Task: estimate the DFT (r2SCAN) result for an O atom (bonded to 1 In and 2 Zn; 3.12 Å from the defect) at interstitial H (charge +1; as a hydroxyl; nearest metals Zn at 2.4 Å, Zn at 2.6 Å, Zn at 2.6 Å, Zn at 2.6 Å and Zn at 2.7 Å) in amorphous In-Zn-O with In:Zn = 1:2 (remark: not checked against measurements; a learned potential made the glass; the structure isn't a minimum in HSE06; without the cell's charged background, about 0.2 eV higher per unit of positive charge; with the core hole its sign may differ).
Answer: initial-state O 1s binding energy relative to the average for oxygen in the defect-free film -0.15 eV and initial-state O 1s core-level shift (CLS) from the same atom's binding energy in the pristine structure -0.08 eV

Q: What does rev-vdW-DF2 give for an ordered monolayer of the thiol C6H5F9S (R-SH → RS* + H*, R = 1H,1H,2H,2H-perfluorohexyl, H* on a surface anion) on bare monoclinic WO3(001) (3.69 molecules per nm², 2 per cell) (remark: protons moved, so the layer isn't quite the equation's product)?
A: The number of gauche torsions along the tails, N_g is 0 per cell, the average number of bonds to the surface is 1 per molecule and the average S–W bond length (molecule–surface) is 2.84 Å.

Q: What does RPBE//r2SCAN+rVV10 give for the reaction SiCl4 → SiCl3* + Cl* (dissociative adsorption) on bare Si(100), with buckled dimers (p(2×2)) (1.18 nm² cell) (remark: not checked against measurements)?
A: The ΔE_ads of the pre-reaction complex (negative when bound) is 0.24 eV, the ΔE_rxn (separated reactants → product) is -1.30 eV and the reaction energy (from the separated reactants to the product, at the best site found) is -1.61 eV.

Task: estimate the optB88-vdW on rev-vdW-DF2 geometries result for an ordered monolayer of the phosphonic acid C10H6F17O3P (R-PO(OH)2 → RPO3H* + ½ H2, R = 1H,1H,2H,2H-perfluorodecyl) on bare (100)-oriented TiN surface (2.8 molecules per nm², 1 per cell) (remark: not checked against measurements; noisy by about 0.05 eV).
Answer: bare-surface work function Φ_0 3.19 eV